First-principles data

formula & space group & theory & computed minimum vertical gap between the valence and conduction bands [eV] & computed E$_{gap}$ with SO coupling [eV] & computed smallest direct gap including spin–orbit coupling (SOC) [eV] \\
\hline
CdZn$_{4}$Te$_{5}$ & P3m1 & HSE06 & 1.86 & 1.55 & 1.55 \\